Calculated properties

Crystal  Space group  Case  Theory  Remark  Result
4H-SiC  -  Nb incorporated on the Si sublattice, on the quasi-cubic site of Si, net spin 1 μB at charge 0 and 2 μB at charge -1  HISS  this method missed its lab check  transition level above valence band (0/-1) 3.13 eV; transition level below conduction band (0/-1) 0.55 eV
gaseous AsO2Cl  -  name: chlorodioxoarsenic  ωB97X-D3(BJ)  -  zero-point energy 0.208 eV
Nb on W's site in free-standing monolayer WS2 (2H) under 2% biaxial compression  -  -  r²SCAN+rVV10  -  most stable charge with Fermi level in mid gap -1 e
monoclinic HfO2  P21/c  interstitial Ta, charge 0, spin 1/2, about C1 symmetry, nucleus: Hf with 7 O at 2.12 to 2.26 Å and 1 Ta at 2.64 Å, 2.64 Å from the atom with the most spin  DD-PBE0 on HSE06 geometries  -  net spin on the atom (in its Voronoi cell) 0.200 electrons
amorphous In2O3  -  O atom (bonded to 4 In; 3.68 Å from the defect) at interstitial H (charge +1; as a hydroxyl; nearest metals In at 2.9 Å, In at 2.9 Å, In at 2.9 Å, In at 3.1 Å and In at 3.1 Å)  r2SCAN meta-GGA  not checked against measurements; a learned potential made the glass; without the cell's charged background, about 0.2 eV higher per unit of positive charge; with the core hole its sign may differ  initial-state O 1s binding-energy shift (relative to its element's mean in the defect-free film) 0.35 eV; initial-state O 1s binding-energy shift (relative to the same atom without the defect) 0.20 eV
BN  F-43m  C on N's site next to a vacancy of N, in its lowest form at each charge  DD-r²SCAN  not checked against measurements  transition level above valence band (+2/+1) 1.54 eV; pressure coefficient of the transition level's height above the valence band (+2/+1) -15 meV/GPa; pressure coefficient of the transition level's depth below the conduction band (+2/+1) 19 meV/GPa
amorphous InGaZnO_x (In/Ga/Zn molar ratio 4/2/3)  -  O atom (bonded to 3 In and 1 Zn at 2.00 to 2.29 Å), defect-free, quenched sample 1  LAK on r²SCAN geometries  such values missed their lab check; a learned potential made the glass  quadrupole coupling C_Q of ¹⁷O -1.94 MHz
aqueous conversion of [CeF3(H2O)5]⁺ (dodecahedral, singlet) to [CeF3(H2O)6]⁺ (tricapped trigonal prismatic, singlet)  -  balanced by liquid water  ωB97M-V/SMD//B3LYP-D4 with no outer waters  not checked against measurements  standard Gibbs energy change at 25 °C 16.5 kJ/mol
gas-phase reaction Hf(CH3O)(MeCp)2(CH3) + Si(NH2)4 → Hf(NHSi(NH2)3)(CH3O)(MeCp)2 + CH4  -  second reactant: a molecular model of an amino group; surface modeled: silicon nitride  ωB97X-D3(BJ)  -  Hf-N distance (new bond in the first product) 2.09 Å; Hf-N Mayer bond order (new bond in the first product) 1.02; Hirshfeld charge on the Hf in the first product 0.60 e; H-C distance (new bond in the second product) 1.10 Å; H-C Mayer bond order (new bond in the second product) 1.00
the gas-phase dissociative ionization e⁻ + BBr3(NCMe) → BBr3 + MeCN⁺ + 2 e⁻  -  NCMe: acetonitrile  CCSD(T)//ωB97X-D3(BJ)  not checked against measurements  thermochemical threshold energy at 0 K 12.59 eV
amorphous InGaZnO4 (cooled at 3 K/ps)  -  In atom (bonded to 6 O; 3.87 Å from the defect) at an O vacancy (charge +2; the missing O was bonded to 1 In, 1 Ga and 2 Zn; nearest metals Zn at 2.1 Å, Zn at 2.3 Å, In at 2.5 Å, Zn at 3.0 Å and Ga at 3.1 Å)  r2SCAN meta-GGA  such values missed their lab check, which had only other elements; a learned potential made the glass; includes a lasting rearrangement of the glass  quadrupole coupling C_Q of ¹¹⁵In 213 MHz; field-gradient asymmetry η 0.18
OH-terminated amorphous Al2O3 (7.2 OH nm⁻²)  -  reaction [C6H6N]* + Mo(CO)6 → [C6H6N]Mo(CO)5* + CO at a full inhibitor layer of aniline (bound by aniline + OH* → C6H6N* + H2O; 4.5 per nm²), less one molecule per cell,, 1.11 nm² cell  r²SCAN+rVV10  one patch of a glass that a learned potential made; the slab has a lower form  reacting Mo-N distance at the transition state 2.95 Å; reacting Mo-C distance at the transition state 2.81 Å
loss of CH3* from Pt(CH3)* to leave Pt* on the Si-terminated (011) facet of PtSi (axes chosen so that b < a < c)  -  -  optB88-vdW//rev-vdW-DF2  this method puts whole depositions too far uphill  reaction energy (each species adsorbed separately) -0.53 eV
nitrogen adatom layer on the NiAl(110) surface exposing both aluminum and nickel  -  0.94 nm² cell  r²SCAN+rVV10//rev-vdW-DF2  not checked against measurements; the surface itself rearranges; lies above a mixture of thinner and denser layers in rev-vdW-DF2  mean formation energy per adsorbate (8.5 per nm², against N2(g)) -0.25 eV
Cu atom inserted into amorphous GeO2  -  charge -1, Fermi level at mid-gap, mean over cells' lowest sites  r2SCAN meta-GGA  not checked against measurements; a learned potential made the glass  solution energy (against bulk Cu) 2.66 eV; solution energy (against a free Cu atom) -1.24 eV
gas-phase reaction CH3CH(CH3)NCHCHNH → CH3CHNCHCHNH + CH3  -  -  RPBE//PBE0-D3(BJ)  -  reaction enthalpy at 298 K 245.1 kJ/mol
a 6-atom Sb cluster on bare cubic TaN(100), distorted  -  lowest flat-lying form  DFT (PBEsol)  a soft, vacancy-free slab, unlike the real crystal  shortest Sb-Sb distance within the cluster 2.85 Å; shortest distance to a surface Ta atom 2.83 Å; net Bader charge on the cluster -1.36 e; net Hirshfeld spin moment on the cluster 0.0 μB; adhesion energy against the free cluster frozen in this shape (positive if bound) 10.24 eV
wurtzite Al0.75Sc0.25N with La on 16.7% of the cation sites  -  (0001) film at -2% biaxial strain, one quasi-random Al28Sc12La8N48 cell, single domain  DFT (PBEsol)  not checked against measurements  piezoelectric constant e33 1.56 C/m²; piezoelectric constant e31 -0.85 C/m²; piezoelectric constant e15 -0.77 C/m²; piezoelectric constant e31,f of a clamped film -1.62 C/m²
reaction Cu(CH3)* → Cu* + CH3* on Al-terminated θ-CuAl2(001)  -  -  harmonic transition-state theory on r²SCAN+rVV10//rev-vdW-DF2  the same calculation in rev-vdW-DF2 missed its lab check on barriers; the surface itself rearranges; the saddle has no imaginary mode on a rigid slab  log10 of the backward rate constant in s⁻¹ (300 °C, per site at unit coverages) 8.3
aqueous-phase Hf(OH)3-NH2  -  before any attack on the bond shown by the dash, its lowest tautomer has a proton moved  B3LYP-D4/C-PCM  -  Hf-N distance (bond to the leaving group) 2.302 Å
the gas-phase protolysis AlF3 + HCl → AlClF2 + HF  -  -  transition-state theory with Eckart tunneling on PBE0-D3(BJ)//ωB97X-D3(BJ)  the same calculation in ωB97M-V missed its lab check on rates; in ωB97M-V at 300 °C it's limited by the products' separation, so only an upper bound; overstated, as the saddle lies below the reactants  log10 of the rate constant in cm³ molecule⁻¹ s⁻¹ (100 °C, high-pressure limit) -11.5; log10 of the rate constant in cm³ molecule⁻¹ s⁻¹ (200 °C, high-pressure limit) -10.9; log10 of the rate constant in cm³ molecule⁻¹ s⁻¹ (300 °C, high-pressure limit) -10.6; log10 of the rate constant in cm³ molecule⁻¹ s⁻¹ (400 °C, high-pressure limit) -10.6
elementary step H2* + F* → HF* + H* on RhAl(110) with mixed Al/Rh termination  -  -  harmonic transition-state theory on RPBE//rev-vdW-DF2  -  log10 of the forward rate constant in s⁻¹ (200 °C, per site at unit coverages) 5.9; log10 of the forward rate constant in s⁻¹ (300 °C, per site at unit coverages) 7.1; log10 of the forward rate constant in s⁻¹ (400 °C, per site at unit coverages) 7.9; log10 of the backward rate constant in s⁻¹ (300 °C, per site at unit coverages) 10.6
HfCl4 adsorbed on amorphous SiO2 with 4.1 F per nm²  -  coverage 0.69 per nm², intact  rev-vdW-DF2//r²SCAN+rVV10  not checked against measurements; one small patch, and a learned potential made the glass; the surface is metastable, as it has a lower form  adsorption energy (negative if bound) -0.45 eV
aqueous conversion of [MnF3(H2O)3]⁻ (distorted octahedral, sextet) to [MnF3(H2O)]⁻ (tetrahedral, sextet)  -  balanced by liquid water  r²SCAN-D4/SMD//B3LYP-D4 with no outer waters  not checked against measurements  standard Gibbs energy change at 25 °C -9.7 kJ/mol
bare Ru(0001)  -  Ru atom (in C8H10ORu; bonded to 7 C, and to 3 Ru of the surface) of reacted RuCpEt(CO)2 (split into C8H10ORu (on Ru) and CO (on Ru)), coverage 0.99 per nm²  r²SCAN on r²SCAN+rVV10 geometries  other products may be lower  Bader charge of Ru (ground state) 0.55 e; Bader charge of Ru (with the core hole, counting its charge) 0.18 e; adsorbate's gain of Bader electrons with the core hole (which overstates the charge transfer) 1.04
Br atom loss from gaseous SeO2Br2 to form SeO2Br  -  -  B2GP-PLYP-D3(BJ)//ωB97X-D3(BJ)  not checked against measurements  bond dissociation energy at 0 K 1.45 eV
amorphous InGaZnO_x (In/Ga/Zn molar ratio 3/1/2)  -  Ga atom (bonded to 5 O; 3.14 Å from the defect) at an O vacancy (charge 0; the missing O was bonded to 2 In and 1 Ga; nearest metals In at 1.7 Å, In at 2.3 Å, Ga at 2.4 Å, Ga at 3.1 Å and Zn at 3.5 Å)  LAK on r²SCAN geometries  such values missed their lab check; a learned potential made the glass; it may ionize in a larger cell  quadrupole coupling C_Q of ⁷¹Ga -19.1 MHz
gaseous Zr(iPr)(OMe)3⁺  -  doublet, cation of: isopropyltrimethoxozirconium  ωB97X-D3(BJ)  -  zero-point energy 5.893 eV
tetragonal (P42/nmc) HfO2 with La on 12.5% of the cation sites and compensating vacancies on 3.12% of the O sites  -  clamped to the polar phase's (111) plane at 0% biaxial strain, in its own lowest orientation, one quasi-random Hf28La4O62 cell  DFT (PBEsol)  not checked against measurements; the tetragonal cell is distorted, and is tetragonal only on average; nearer to cubic than to tetragonal  calculated band gap (counting any defect levels) 4.0 eV
adsorbed Hf(NH)F on Hf/N-terminated HfN(100)  -  -  optB88-vdW//rev-vdW-DF2  the same calculation in rev-vdW-DF2 missed its lab check  formation energy (against Hf(s), HF(g), NH3(g) and H2(g)) -3.57 eV
gaseous SeBr(NH2)  -  name: amidobromoselenium  PBE0-D3(BJ)//ωB97X-D3(BJ)  not checked against measurements  vertical ionization energy 8.82 eV; adiabatic ionization energy 8.51 eV; vertical electron affinity 0.26 eV; adiabatic electron affinity (the anion is in loosely held pieces) 1.81 eV; anion vertical detachment energy (the anion is in loosely held pieces) 3.77 eV
reaction of [ReO2F2(OH)(H2O)] with HF in water to give [ReO2F3(H2O)] and H2O  -  -  LC-ωPBE-D3(BJ)/SMD//B3LYP-D4 with no outer waters  not checked against measurements, and ωB97M-V/SMD's mean absolute error on binding constants is 8.1 log units  log10 of the equilibrium constant at 25 °C 1.0